First-principles data

Formula  Symmetry  System  Theory  Result  experiment
trigonal Bi₅SbTe₉  P3m1, no. 156  neutral interstitial Sb, 45-atom simulation cell  SOGGA  computed electronic gap between occupied and empty levels 0.000 eV  -
rhombohedral Ba₄SiGe  R3̄m, no. 166  -  r²SCAN+D3(BJ)-ATM  computed electronic gap between occupied and empty levels 0.162 eV  -
LaAuO3  P21/m  neutral Cu interstitial, 30-atom cell  BLYP  computed electronic gap between occupied and empty levels 0.267 eV  -
tetragonal Cs₂MgCdBi₂  P4̄m2, no. 115  -  LDA  computed electronic gap between occupied and empty levels 0.000 eV  -
triclinic Pb₂Cd₂SSe₃  P1, no. 1  neutral vacant Cd site (next to 2 S and 2 Se), 32-atom simulation cell  PBEsol  computed electronic gap between occupied and empty levels 0.000 eV  -
trigonal SnPtSe₄  P3̄m1, no. 164  neutral vacant Se site (site 1 of 4), 48-atom simulation cell  HISS  computed electronic gap between occupied and empty levels 0.053 eV  -
rhombohedral Be₂BO₃F  R3̄c, no. 167  Si dopant on a B site, 1/6 substitution  r²SCAN+D3(BJ)  computed electronic gap between occupied and empty levels 2.533 eV  -
orthorhombic Ga₄PAs₂Sb  Amm2, no. 38  neutral vacant As site, 32-atom simulation cell  HSE06  computed electronic gap between occupied and empty levels 0.000 eV  -
monoclinic ScIn₆GaN₈  C2/m, no. 12  neutral vacant N site (site 3 of 4), 32-atom simulation cell  LDA  computed electronic gap between occupied and empty levels 0.000 eV  -
monoclinic AgZnInSe₃  Cm, no. 8  Ga dopant on an In site, 1/6 substitution  PBEsol  computed electronic gap between occupied and empty levels 0.000 eV  -
rhombohedral Al₆C₃N₂  R3̄m, no. 166  Mn dopant on an Al site (next to 1 C and 3 N), 1/24 substitution  PBEsol  computed electronic gap between occupied and empty levels 0.000 eV  -
K2Sc2As2O  I4/mmm  -  r2SCAN  computed electronic gap between occupied and empty levels 0.125 eV  -
Sn7Ge5Si4  P1  neutral Sn-on-Ge antisite (next to 1 Ge and 3 Sn), 32-atom cell  r2SCAN  computed electronic gap between occupied and empty levels 0.000 eV  -
triclinic Cd₅Hg₃Se₆Te₂  P1, no. 1  -  AM05  computed electronic gap between occupied and empty levels 0.047 eV  -
CaO₄Cl₂  -  neutral vacant Cl site in a sheet, 28-atom simulation cell  HISS  computed electronic gap between occupied and empty levels 4.007 eV; total magnetization of the cell 1 μ_B; max. atomic spin moment m_s 0.350 μ_B  -
rocksalt PbSe  -  -  LDA  computed electronic gap between occupied and empty levels 0.039 eV; computed largest energy gap near the Fermi level 0.261 eV  band gap = 0.28 eV (cubic, 298 K)